First-principles data

N₄YZr₃ in Pm3̄m, no. 221, neutral C interstitial defect (Cᵢ), 32 atoms per supercell, pure elements as reference | HSE (remark: doubtful: it includes the strain energy of another functional's geometry) | ΔEf 3.93 eV
Au₂InMg₄ in R3̄m, no. 166, neutral Mg-site vacancy (VMg) (10-fold site), 28 atoms per supercell, pure elements as reference | r²SCAN | ΔEf 0.53 eV